Computed values

(SOCl₂)(PO₂Cl₃) (P1, No. 1), element: Cl / r2SCAN+D4 / Cl EFG Vzz: 67.37 10²¹ V/m² / EFG asymmetry parameter η at Cl: 0.01 / CQ(³⁵Cl): 133.08 MHz / NQR frequency ν(³⁵Cl): 66.54 MHz
CsMoCl₃ (Cmcm, No. 63), element: Cl / r2SCAN+U+rVV10 / Cl EFG Vzz: -8.45 10²¹ V/m² / EFG asymmetry parameter η at Cl: 0.23 / CQ(³⁵Cl): 16.69 MHz / NQR frequency ν(³⁵Cl): 8.42 MHz
Ca3U2Cl12 (P-3), element: Cl / r2SCAN+rVV10 / Cl EFG Vzz: -4.07 10²¹ V/m² / EFG asymmetry parameter η at Cl: 0.81 / CQ(³⁵Cl): 8.04 MHz / NQR frequency ν(³⁵Cl): 4.44 MHz
Co(ClO₂)(ClO₄)Cl (P-1, No. 2), element: Cl / r2SCAN+U / Cl EFG Vzz: 30.02 10²¹ V/m² / EFG asymmetry parameter η at Cl: 0.97 / CQ(³⁵Cl): 59.30 MHz / NQR frequency ν(³⁵Cl): 33.97 MHz